Calculations on MoReS5TeW (Cm, No. 8) with r2SCAN-L (remark: doubtful: it includes the strain energy of another functional's geometry) yield a formation energy referenced to the Cm phases of Mo2ReS5Te and W2ReS5Te of -7.405 meV per atom.